Calculated properties

DFT (r2SCAN) run on HfV2N (Cmc21, no. 36), in the HfTi2N lattice finished: density of states within about 0.2 eV of the Fermi level = 0.792 states/eV per atom
PET-OMat-S+D3(BJ) (machine-learned potential) run on C2H2N4O12 (P21/c, no. 14), ε_biax = +2.4% in the (010) plane finished: energy relative to the unstrained cell = 0.615 meV/atom, mean in-plane stress, positive in tension = 0.269 GPa
PET-OMat-S (machine-learned potential) run on MnPt3Ni12 (P4/mmm) finished: shear modulus (Hill average) = 86.96 GPa, Young's modulus (Hill average) = 227.0 GPa, elastic constant C11 = 268.0 GPa, elastic constant C12 = 159.3 GPa, elastic constant C13 = 157.2 GPa, elastic constant C33 = 265.1 GPa
r2SCAN+rVV10 run on Ag5Pd3 (P2/m), on the lattice of Ag5Cu3 finished: theoretical band gap = 0.00 eV
PET-OMAD-S (machine-learned potential) run on In5Al3P4Sb4 (R3m, no. 160) finished: shear modulus (Hill average) = 24.00 GPa, Young's modulus (Hill average) = 62.74 GPa, elastic constant C11 = 89.25 GPa, elastic constant C12 = 37.15 GPa, elastic constant C13 = 32.83 GPa, elastic constant C33 = 104.9 GPa
DFT (PBEsol) run on Zr2GeC MAX phase (P63/mmc, no. 194), ε_biax = +0.75% in the (0001) plane finished: theoretical band gap = 0.00 eV
MACE-MPA-0 (machine-learned potential) run on pyrochlore Bi2Sn2O7 (Fd-3m) finished: energy of formation = -1.66 eV/atom
HSE06+D3 run on Al2Si4Se11 (P-1, no. 2) finished: volume = 28.1 Å³/atom
DFT (LDA) run on NiPd5Cd2 (I4/mmm, no. 139) (remark: doubtful: it includes the strain energy of another functional's geometry) finished: energy of formation = -0.13 eV/atom
DFT (r2SCAN) run on Ni2CoAl4 (P4/mmm, no. 123) finished: volume = 13.1 Å³/atom
SevenNet-l3i5 (machine-learned potential) run on MgHg4Se2Te3 (I-4m2, no. 119) finished: elastic constant C44 = 16.61 GPa, Poisson's ratio (Hill average) = 0.354, longitudinal speed of sound in a polycrystal = 2.819 km/s, transverse speed of sound in a polycrystal = 1.339 km/s, elastic Debye temperature = 138.4 K
DFT (PBEsol) run on MnFe5Co2 (Pmmm, no. 47), in the MnFe5Pd2 lattice finished: density of states within about 0.2 eV of the Fermi level = 0.826 states/eV per atom, spin polarisation near the Fermi level = -9.37 %, largest spin moment on one atom = 2.964 μB
DFT (PBEsol) run on Cu2B2SSe3 (P1, no. 1) (remark: doubtful: it relaxed to a cell whose proportions differ from the given one's by over 8%) finished: energy of formation = -0.20 eV/atom
AK13 run on Li2GeTe3 (P1, no. 1) finished: hole mass (harmonic mean over directions) = 1.193 m_e
HSE06+D3 run on CH4N2Se (Pmc21, no. 26) finished: theoretical band gap = 4.04 eV
DFT (r2SCAN) run on Ti2Fe2In (P4/mbm, no. 127) (remark: doubtful) finished: volume = 15.6 Å³/atom